Simulation summary

Q: What does r2SCAN give for Ta$_2$Pt$_3$S$_8$ (space group Pbam)?
A: The hole effective mass along the c axis is 1.0 m_e, the hole effective mass along a is 1.2 m_e and the hole eff. mass (b direction) is 2.4 m_e.

Task: estimate the r2SCAN result for LaRhZnIn$_3$ (space group Pmma).
Answer: formation energy from the elements -0.6 eV/atom

Task: estimate the r2SCAN+rVV10 result for Ce$_3$Au$_2$Sb$_3$ (space group P6$_3$/mmc).
Answer: magnetic moment 0.0 μB/atom

Q: What does r2SCAN give for Ti4Co5Al (space group P4/mmm)?
A: The CIELAB lightness L* is 76, the a* coordinate in CIELAB color space is 0.00, the b* coordinate in CIELAB colour space is -3 and the metric chroma C*$_{ab}$ is 3.

Task: estimate the r2SCAN result for CaY$_4$Zn$_5$ (space group P4/mmm).
Answer: formation energy from the elements -0.4 eV/atom

Task: estimate the r2SCAN+rVV10 result for Cs$_2$HgIn$_2$Br$_6$ (space group P$\bar{1}$).
Answer: electric field gradient V$_{zz}$ at Cs 3.44 ×10²¹ V/m², asymmetry parameter η of the Cs EFG tensor 0.23, magnitude of the Cs quadrupole coupling constant 0.285 MHz, Cs NQR frequency ν$_{NQR}$ (highest line) 0.061 MHz, electric field gradient V$_{zz}$ at In -16.4 ×10²¹ V/m² and asymmetry parameter η of the In EFG tensor 0.10

Task: estimate the r2SCAN result for Ti$_2$Pt$_2$Cu (space group P4/mbm).
Answer: DOS at the Fermi level (SOC included) 0.60 per eV per atom and cohesive energy with SOC 5.36 eV/atom

Q: What does r2SCAN give for FeIr (space group C2/m)?
A: The V/N is 13 Å³/atom.